Calculated properties

[HSE06@PBE] Al3NO3 in R-3m: calculated largest spacing between adjacent energy levels near the Fermi level = 5.776 eV, calculated electronic gap between occupied and empty levels = 5.776 eV
[DFT (PBE)] monoclinic FeNiB₂ in P2₁/m, (010)-oriented surface, 7.5 Å film (remark: doubtful: the gap is so narrow that the bands may be crossed or inverted): calculated band-gap energy = 0.08 eV
[PET-OMat-S+D3(BJ) (machine-learned potential)] WSSe in P-3m1, sheet, 2 layers: cleavage energy Ecl = 0.56 J/m²
[r2SCAN meta-GGA] orthorhombic CdAs in Pbca, (001)-oriented surface, 4.1 Å film: electron affinity = 3.46 eV
[DFT (PBE)] w-BN in P63mc, (11-20) surface, 6.4 Å film: ionization energy = 6.47 eV
[DFT (PBEsol)] hafnium diselenide, 2D sheet, under +1% of biaxial strain in its plane: cell parameter a = 3.746 angstrom, geometric thickness (center to center of the outermost atoms) = 3.117 angstrom
[r2SCAN meta-GGA] hexagonal AlInO₃ in P6₃/mmc, (10-10)-oriented surface, 5.7 Å film: electron affinity = 4.12 eV
[SevenNet-0 (machine-learned potential)] orthorhombic MnCoPtNi in Imma: bulk elastic modulus = 159 GPa
[DFT (PBEsol)] hafnium nitride iodide, 2D sheet, under -2% of biaxial strain in its plane: electron affinity = 3.94 eV
[PET-OMAD-S (machine-learned potential)] orthorhombic ZrScBC₂ in Cmcm: bulk elastic modulus = 165 GPa
[r2SCAN meta-GGA] monoclinic HfSnO₄ in C2/m: shortest nearest-neighbor distance = 2.035 angstrom
[HSE06@PBE] trigonal Cd₂SeTe in P3m1, neutral Se-on-Te antisite defect, 36-atom cell: calculated largest spacing between adjacent energy levels near the Fermi level = 0.931 eV, calculated electronic gap between occupied and empty levels = 0.931 eV